Computed values

PET-OMat-S (machine-learned potential) run on BaSrMg4Cu4 (Cmmm) finished: transverse sound velocity vt of the polycrystalline aggregate = 2.011 km/s, Debye temperature (elastic) = 235.2 K
HSE06 hybrid DFT run on Au₈ScTa (P4/m, #83) finished: transverse sound velocity vt of the polycrystalline aggregate = 1.625 km/s, Debye temperature (elastic) = 210.4 K
DFT-LDA run on Pb₃Si₃Sn₂ (Amm2, #38) finished: transverse sound velocity vt of the polycrystalline aggregate = 2.020 km/s, Debye temperature (elastic) = 218.3 K
GGA-PBEsol run on CaNi₄O₆S₂ (P3̄m1, #164) finished: transverse sound velocity vt of the polycrystalline aggregate = 2.655 km/s, Debye temperature (elastic) = 384.1 K
HSE06 hybrid DFT run on TiIrRhPt (Pmmm) finished: transverse sound velocity vt of the polycrystalline aggregate = 3.417 km/s, Debye temperature (elastic) = 466.3 K
GGA-PBEsol run on KRb2YI6 (R-3) finished: transverse sound velocity vt of the polycrystalline aggregate = 0.900 km/s, Debye temperature (elastic) = 83.48 K
DFT-LDA run on Ag₂CsKO₄ (C2, #5) (remark: doubtful: it relaxed to a cell whose proportions differ from the given one's by over 8%) finished: transverse sound velocity vt of the polycrystalline aggregate = 1.631 km/s, Debye temperature (elastic) = 197.8 K
GGA-PBEsol run on Al₃As₂Sb (I4̄m2, #119) finished: transverse sound velocity vt of the polycrystalline aggregate = 2.987 km/s, Debye temperature (elastic) = 338.8 K